Computed values

With r2SCAN, we obtain for the (010) surface of Sr2ScNbO6 [P21/c] (5.7 Å film) a surface energy of 1.18 J/m2. Calculations on the (100) surface plane of tetragonal Pd2CaPAs [I4mm, #107] (8.4 Å thick film) with PBEsol yield a surface energy of 0.99 J/m2.